First-principles data

Within r2SCAN, the (11-20) surface of RbBrF2 (R-3m) (9.1 Å film) is found to have a surface energy of 0.16 J/m².

Within rMS-RPBEl, a Li-on-Al substitution (site 1 of 3) in orthorhombic MnAl6 (1-in-24 replacement) is found to have a density of states within about 0.4 eV of the Fermi level of 0.385 states/eV per atom.